Calculated properties

AlMe2Cl adsorbed on bare monoclinic WO3(001), coverage 0.92 per nm², intact by r2SCAN+rVV10 (remark: at best metastable, as a reacted form is lower in r2SCAN+rVV10) => shortest Cl_ads–W_surf bond distance 2.69 Å, shortest Al_ads–O_surf bond distance 1.86 Å, maximum change in Al–Cl bond length upon adsorption 0.167 Å, maximum change in Al–C bond length upon adsorption 0.012 Å
InCl3 adsorbed on bare W(110), coverage 0.88 per nm², reacted: split into In (on W) and 3 × Cl (on W), 3 In-Cl bonds opened by vdW-DF2 => shortest Cl_ads–W_surf bond distance 2.57 Å